Computed values

Within binary-encounter-Bethe (BEB) theory on Hartree-Fock orbitals with an ωB97M-V threshold, gaseous SnCl3(acac) (name: (acetylacetonato)trichlorotin) (remark: not checked against measurements) is found to have an electron-impact ionization rate constant (Maxwellian EEDF, Te = 2 eV) of 3.8e-16 m³/s, an electron-impact ionization rate constant (Maxwellian EEDF, Te = 3 eV) of 3.6e-15 m³/s, an electron-impact ionization rate constant (Maxwellian EEDF, Te = 5 eV) of 2.7e-14 m³/s and an electron-impact ionization rate constant (Maxwellian EEDF, Te = 10 eV) of 1.6e-13 m³/s. A surface Ti atom (bonded to 5 N, and to N of the adsorbate; 0.1 Å below the adsorbate-free surface's top heavy atom) beside intact adsorbed NEt3 on bare TiN(100) surface (0.86 nm⁻² coverage) was studied in PBEsol ΔSCF on r2SCAN+rVV10 geometries (remark: its lab check passed, but had no case like this; its calibration, in a metal, may not carry over), where its binding energy Eb of the titanium 2p3/2 level with respect to the Fermi energy after calibration to one experimental line equals 454.91 eV. Within r2SCAN ΔSCF on r2SCAN+rVV10 geometries, an O atom (in C2H4O; bonded to C, and to Si of the surface) of reacted MeCHO (turned into C2H6NO (with NH2 from the slab, on Si)) on amorphous Si2N2O with 1.7 NH2, 3.4 OH and 3.4 NH per nm² (0.85 nm⁻² coverage) (remark: its lab check passed, but had no case like this; one small patch, and a learned potential made the glass; the surface is metastable, as it has a lower form; other products may be lower) is found to have an O 1s core-electron binding energy (CEBE) from the adsorbate-free substrate's vacuum level on a scale anchored to one measured line of 537.21 eV, a binding energy offset of the oxygen 1s photoemission peak from the substrate's own peak of 0.85 eV, an O 1s initial-state shift vs. the substrate line of 0.54 eV and an O 1s core-level shift from the substrate line (final-state part only) of 0.31 eV. A P vacancy (V_{P}) in zinc blende indium phosphide (total magnetization (μB): 1 for q = 0, 0 for q = -1) was studied in HSE06 (remark: one charge is never the lowest (negative U); such barriers missed their lab check, and real ones can be far lower), where its classical thermal barrier for electron capture from the 1D configuration-coordinate model, starting charge state 0 equals 0.00 eV, its Marcus electron-capture barrier, q = 0 equals 0.00 eV and its Marcus hole-capture barrier, q = -1 equals 0.18 eV. Cd-doped tetragonal (P42/nmc) ZrO2 with Cd on 9.38% of cation sites and compensating vacancies on 4.69% of O sites (fully relaxed Zr29Cd3O61 supercell, one special quasi-random structure) was studied in PBEsol (remark: the same calculation in r2SCAN+rVV10 missed its lab check; the tetragonal cell is distorted, and is tetragonal only on average), where its tr(ε^S)/3 (static, relative) equals 33.8, its smallest principal static relative permittivity, strain-clamped equals 28.1, its intermediate principal clamped static permittivity ε^S equals 35.5 and its highest principal static k value at fixed strain equals 37.9. Within r²SCAN, an O atom (bonded to 1 In and 3 Ga; to 3 Ga without the defect; 4.00 Å from the defect) at interstitial H (charge -1; as H on metal; nearest metals In at 1.7 Å, Ga at 2.3 Å, In at 3.0 Å, Ga at 3.2 Å and Ga at 3.2 Å) in amorphous InGaO_x (In/Ga = 3/1) (remark: such values missed their lab check; a learned potential made the glass; the structure isn't a minimum in HSE06; usually not the lowest form at this charge; includes a lasting rearrangement of the glass) is found to have a ¹⁷O QCC (C_Q) of 1.87 MHz and an EFG tensor asymmetry of 0.58. Within r²SCAN, interstitial Ru in amorphous TiO2 (charge +3 e, most stable site in each amorphous cell, cell-averaged) (remark: a learned potential made the glass) is found to have a q_Bader(Ru) of 1.60 e and a spin moment of the whole cell (N↑ − N↓) of 1 μ_B. Within r2SCAN+rVV10, the band of the O-H stretch of hydrogen-bonded OH bonded to Si (the lower in wavenumber of 2 such; one mode per cell) at the reacting site after the step O-H* + SiMe2(NMe2)2 → O-SiMe(NMe2)2* + CH4 on OH-terminated α-cristobalite SiO2(101) with 4.9 single Si-OH groups per nm² (cell area 1.6 nm²) (remark: such values missed their lab check in r2SCAN+rVV10; the product may have lower forms) is found to have a harmonic normal-mode frequency of 2673 cm-1 and a harmonic freq. (deuterated, H → D) of 1965 cm-1.